DFT results

ScNi<sub>2</sub>Ga (Fm-3m, no. 225), averaged over orientations, single crystal with fully diffuse surfaces
functional: r2SCAN + a Boltzmann size-effect model
remark: not checked against measurements; its bulk resistivity comes from a calculation that missed its lab check
film resistivity ρ at t = 5 nm, T = 295 K: 31.4 μΩ-cm
film resistivity ρ at t = 10 nm, T = 295 K: 26.3 μΩ-cm
film resistivity ρ at t = 20 nm, T = 295 K: 23.9 μΩ-cm
film resistivity ρ at t = 50 nm, T = 295 K: 22.5 μΩ-cm

step ZnF(ad) + H(ad) → HF(ad) + Zn(ad) on the Rh (111) facet
functional: r2SCAN+rVV10//rev-vdW-DF2
remark: this method puts whole depositions too far uphill; the slab's lower magnetic state isn't used
energy of reaction with all species adsorbed separately: 1.02 eV

the (212) twin boundary in β-Sn
functional: r²SCAN
remark: this method missed its lab check; r2SCAN puts another bulk phase lower; may depend on the cell's size; the boundary is a wide layer
σ<sub>GB</sub> (grain boundary energy): 0.267 J/m2
grain boundary expansion (excess volume per unit area): 0.24 Å

amorphous 1:3:6 indium-gallium-zinc oxide, O atom (bonded to 1 In, 1 Ga and 2 Zn; to 1 In, 1 Ga and 1 Zn without the defect; 3.00 Å from the defect) at an O vacancy holding one H (charge -1; as H on metal; the missing O was bonded to 2 In, 1 Ga and 1 Zn; nearest metals In at 2.0 Å, Zn at 2.0 Å, Ga at 2.5 Å, In at 2.6 Å and Zn at 3.1 Å)
functional: r²SCAN
remark: such values missed their lab check; a learned potential made the glass; the structure isn't a minimum in HSE06; metals trap two of the electrons, and in HSE06 such forms are almost never as stable as charge +1; includes a lasting rearrangement of the glass
¹⁷O quadrupolar coupling constant C_Q: 2.82 MHz
asymmetry parameter η of the electric field gradient tensor: 0.58

aqueous conversion of [Ni(C4H4O5)(H2O)5] (octahedral, triplet, ligand bound by 1 carboxyl O, protonated at alcohol O) to [Ni(C4H4O5)(H2O)4] (octahedral, triplet, ligand bound by 1 alcohol OH and 1 carboxyl O, protonated at coordinated alcohol O), balanced by liquid water; ligand, in any protonation state: L-malate
functional: LC-ωPBE-D3(BJ)/SMD//B3LYP-D4 with no outer waters
remark: not checked against measurements
Gibbs energy change under standard-state conditions at 25 °C: 1.3 kJ/mol

the aqueous cleavage of the Si-Si bond of SiH3-SiH3 (a cluster model of silicon) by HF with H3O⁺, 3 further explicit waters, etchant at 1 mol/L, its parts already together, direct path with no adduct
functional: PBE0-D3(BJ)/SMD//B3LYP-D4
remark: this method missed its lab check
Gibbs energy of activation at 25 °C taken as the largest increase from the reactants or any preceding minimum: 135.4 kJ/mol
log10 of the per-bond transition state theory rate in s⁻¹ at 25 °C with 1 M preformed etchant complex: -10.9

(0001)-oriented SiC (4H polytype) with one hydrogen atom bonded to each uppermost silicon atom, band of the rock of CH3 bonded to Si (the highest in wavenumber of 3 such; 3 modes per cell) at the reacting site after the step Si-H* + SiMe3(NMe2) → Si-SiMe3* + HNMe2, 1.0 nm² cell
functional: rev-vdW-DF2
remark: the product may have lower forms
intensity-weighted centroid of the harmonic frequencies: 835 cm-1

β-Ga2O3 (C2/m), C on O's site next to Cl on O's site, charge +1, on the O site with 3 Ga at 1.84 to 1.94 Å, atom: Cl with 3 Ga at 2.27 to 2.42 Å and 5 O at 2.84 to 2.92 Å, part of the defect
functional: PBEsol ΔSCF on r2SCAN geometries
remark: such values missed their lab check, which had only other elements
Cl 2p XPS chemical shift vs. Cl on the O site (q = +1): -0.12 eV

amorphous 3:1:2 indium-gallium-zinc oxide, O atom (neighbours Ga at 1.82 Å (which has 4 O), Zn at 1.93 Å (4 O), Zn at 1.97 Å (4 O); 3.84 Å from the defect) at an O vacancy holding one H (charge -1; as H on metal; the missing O was bonded to 2 In and 1 Ga; nearest metals Ga at 1.8 Å, In at 2.2 Å, In at 2.4 Å, Ga at 3.4 Å and Zn at 3.5 Å)
functional: r²SCAN
remark: not checked against measurements; a learned potential made the glass; it may ionize in a larger cell; metals trap two of the electrons, and in HSE06 such forms are almost never as stable as charge +1; without the cell's charged background, about 0.2 eV higher per unit of positive charge; with the core hole its sign may differ
initial-state O 1s core-level binding energy shift relative to the O average in the defect-free film: -0.08 eV
initial-state chemical shift of the O 1s XPS binding energy from the same atom's defect-free value: -1.04 eV

fluorinated wurtzite ZnO(10-10), with 11.9 F per nm², ligand transfer F* + Al(CH3)3 → CH3* + AlF(CH3)2, which hands CH3 to a top Zn atom (originally bonded to 4 F and 1 O; already with 1 CH3 in place of as many F; already 4.5 Å from its original site), 1.34 nm² cell
functional: r2SCAN+rVV10
remark: the surface is metastable, as it has a lower form
length of the newly formed C-Zn bond in the product: 2.12 Å

gas-phase DEA reaction ZnF<sub>2</sub> + e⁻ → ZnF + F⁻
functional: PBE0-D3(BJ)//ωB97X-D3(BJ)
remark: not checked against measurements
0 K thermochemical limit for the reaction: 1.74 eV

hydrogen at the Σ7 twist grain boundary on the (0001) plane of hcp ruthenium, 0.75 solute atoms per nm²
functional: RPBE
remark: the same calculation in r2SCAN missed its lab check
most negative segregation energy among the sites, from the most stable site in bulk Ru (negative = attractive): -0.20 eV

the gas-phase dissociative electron attachment e⁻ + CHF2O → CHF2 + O⁻, parent molecule: difluoromethoxy radical
functional: B2GP-PLYP-D3(BJ)//ωB97X-D3(BJ)
remark: not checked against measurements
0 K thermochemical limit for the reaction: 2.74 eV

gas-phase reaction SiMe2Cl2 + HF → SiMeFCl2 + CH4
functional: transition-state theory on r2SCAN-D4//PBE0-D3(BJ)
remark: not checked against measurements; the barrier from the reactants' complex may be much higher
log10(k<sub>obs</sub>/s⁻¹) under pseudo-first-order conditions, 100 Pa co-reactant, 200 °C: -12.4
log10(k<sub>obs</sub>/s⁻¹) under pseudo-first-order conditions, 100 Pa co-reactant, 300 °C: -9.8
log10(k<sub>obs</sub>/s⁻¹) under pseudo-first-order conditions, 100 Pa co-reactant, 400 °C: -8.0

InAs (F-43m) with Ge on 1.56% of the In sites (2.8×10²⁰ cm⁻³), periodic array of neutral dopants, at the undoped r2SCAN+rVV10 lattice, no spin-orbit coupling
functional: r²SCAN
remark: the same calculation in HSE06 missed its lab check
ΔE<sub>BM</sub> (pristine host, rigid-band model, equal electron density): 1.291 eV
optical effective mass m*<sub>opt</sub> from rigidly filling the undoped host's conduction band with as many electrons: 0.233 m_e
bare plasma frequency ω<sub>p</sub> of the pristine host under rigid-band n-type doping to the same carrier density: 1.28 eV

H atom transfer from adsorbed SiH<sub>2</sub>Cl to the Si-terminated (112) surface of tetragonal WSi<sub>2</sub>, leaving SiHCl*
functional: RPBE//rev-vdW-DF2
remark: not checked against measurements
energy of reaction with all species adsorbed separately: -0.25 eV

amorphous gallium-zinc oxide (1:1 Ga:Zn), Ga atom (bonded to 4 O; 2.54 Å from the defect) at interstitial H (charge +1; as a hydroxyl; nearest metals Ga at 2.4 Å, Ga at 2.5 Å, Ga at 2.5 Å, Zn at 2.6 Å and Zn at 2.7 Å)
functional: HSE06 on r2SCAN geometries
remark: such values missed their lab check; a learned potential made the glass
quadrupole interaction constant C_Q of the ⁷¹Ga nucleus: 13.6 MHz

distorted, bare (100) slab of cubic TaN, F atom (bonded to Ta of the surface; one of 4 alike) of reacted SF6 (split into F2S (on Ta) and 4 × F (on Ta)), coverage 0.65 per nm²
functional: PBEsol ΔSCF on r2SCAN+rVV10 geometries
remark: not checked against measurements; the thin slab distorts; the surface is metastable, as it has a lower form; the slab is probably too thin, so it may be 0.4 eV off; other products may be lower
F 1s CLS vs. S-bonded F in gas-phase SF<sub>6</sub> (WF of the adsorbate-free surface added): -7.11 eV

bare TiN(100), reaction [C4H3S]* + MoO2Cl2 → Cl* + [C4H3S]MoO2Cl* at a full inhibitor layer of thiophene (bound by thiophene → C4H3S* + ½ H2; 3.9 per nm²), 1.78 nm² cell, gas at 10 Pa
functional: transition-state theory on r2SCAN+rVV10
remark: not checked against measurements; its electronic state is in doubt; with estimated vibrations
log10(r<sub>fwd</sub> / s⁻¹) per site at 400 °C, reverse reaction neglected: 4.2

F interstitial in amorphous In-Ga-Zn-O (In:Ga:Zn = 3:2:1), at a site where it rests at charge -1 as a fluoride ion, with F bonded to In at 2.17 Å, In at 2.17 Å, Fermi level at the conduction band minimum, against ½F2
functional: HSE
remark: a learned potential made the glass; not checked against measurements; one site in one model
defect formation energy E^f[X^q] for q = -1: -3.43 eV

gaseous VEtCl3, name: trichloro(ethyl)vanadium
functional: ωB97M-V//ωB97X-D3(BJ)
V 3d contribution to the orbital from which the electron is removed in vertical ionisation: 76 %
Cl 3p contribution to the orbital from which the electron is removed in vertical ionisation: 19 %
hole-orbital RMS radius (vertical ionisation): 1.3 Å

As + Ru system (two neutral atoms in free space), lowest electronic state found, relative to the separate atoms
functional: scalar-relativistic LDA
remark: not checked against measurements
V(r = 1.3 Å): 34.80 eV
V(r = 1.4 Å): 19.38 eV
V(r = 1.5 Å): 9.600 eV
V(r = 1.6 Å): 3.432 eV
V(r = 1.8 Å): -2.647 eV
V(r = 2 Å): -4.431 eV

gas-phase reaction RhBr → Rh + Br
functional: a collision-limit estimate on ωB97M-V//PBE0-D3(BJ)
remark: not checked against measurements; unsure, as CCSD(T) disagrees; spin-orbit coupling is treated only roughly; spin-contaminated; a ground state's spin is unsure
upper bound on log10(k∞/s⁻¹) at 200 °C: -19.5
upper bound on log10(k∞/s⁻¹) at 300 °C: -13.6
upper bound on log10(k∞/s⁻¹) at 400 °C: -9.4

HNMe2 adsorbed on a free monolayer of WSe2, coverage 0.66 per nm², intact
functional: RPBE-D3//r2SCAN+rVV10
remark: not checked against measurements
adsorption energy (negative if bound): -0.39 eV

gas-phase dissociative electron attachment e⁻ + (SiMe2OMe)2O → CH3Si(O)(CH3)OSi(CH3)2OCH3 + CH3⁻, parent molecule: 1,3-dimethoxytetramethyldisiloxane
functional: B2GP-PLYP-D3(BJ)//ωB97X-D3(BJ)
remark: not checked against measurements
0 K thermochemical limit for the reaction: 3.99 eV

hexagonal La2O3 (P-3m1), Co on La's site, in its lowest form at each charge
functional: HSE
remark: not checked against measurements
V<sub>rel</sub> (q = 0): -2.2 Å³

gaseous Ta(NMe2)3, name: tris(dimethylamido)tantalum
functional: r2SCAN-D4//ωB97X-D3(BJ)
E(triplet) − E(singlet): 0.17 eV

a-SiO<sub>2</sub> terminated by OH at an areal density of 4.1 nm⁻², gain peak (mostly the antisymmetric Si-O stretch of O bonded to two Si) in the infrared difference spectrum (after less before, reacting groups only, field normal to the surface, 20 cm-1 line width) of the step O-H* + Si(nPr)Cl3 → O-Si(nPr)Cl2* + HCl, 1.5 nm² cell
functional: r2SCAN+rVV10
remark: not checked against measurements; one small patch, and a learned potential made the glass; the product may have lower forms
per-cell gain in infrared absorption intensity, given as that of one equally tall line: 200 km/mol

amorphous 1:3:2 indium-gallium-zinc oxide, Ga atom (bonded to 4 O; 3.94 Å from the defect) at interstitial H (charge +1; as a hydroxyl; nearest metals Ga at 2.5 Å, Ga at 2.6 Å, In at 2.9 Å, In at 3.3 Å and Zn at 3.5 Å)
functional: HSE06 on r2SCAN geometries
remark: such values missed their lab check; a learned potential made the glass
quadrupole interaction constant C_Q of the ⁷¹Ga nucleus: 10.7 MHz

a Si dangling bond (backed by three Si) near the interface of SiO2 on Si(001) (model 3), 0.8 Å into the Si from interface 2, total charge +1, reaction: Si-H + H in a bond of the channel → bare Si + H2
functional: HSE
remark: one path at one site in one model; the H2 is bound to the site; the reactants have a lower arrangement; this method missed its lab check
forward reaction barrier: 0.84 eV
reaction energy: 0.47 eV

the gas-phase reaction Al(N(CH3)2)F2 → Al(CH3NCH2)F + HF
functional: CCSD(T)//PBE0-D3(BJ)
remark: not checked against measurements
enthalpy of reaction at 298 K: 363.0 kJ/mol

gas-phase reaction GeMe3(NEtMe) → GeHMe3 + MeN=CHMe
functional: ωB97M-V//PBE0-D3(BJ)
remark: not checked against measurements
H<sub>TS</sub> − H<sub>reactants</sub> at 298 K, single step: 311.6 kJ/mol
Gibbs activation energy of the one-step reaction at 298 K and 1 bar: 311 kJ/mol
Gibbs activation energy of the one-step reaction at 500 K and 1 bar: 311 kJ/mol
Gibbs activation energy of the one-step reaction at 700 K and 1 bar: 310 kJ/mol